[hybrid DFT (HSE06)] La2Ir4RhGe3 (No. 115), neutral lanthanum vacancy (VLa), 30-atom host supercell, chemical potentials taken from the elemental phases (remark: doubtful: it includes the strain energy of another functional's geometry): formation energy = 5.3 eV
[PET-OMAD-S (machine-learned potential)] In3PAsSb (No. 115), neutral interstitial phosphorus (P_i), 24-atom host supercell, chemical potentials taken from the elemental phases: formation energy = 1.9 eV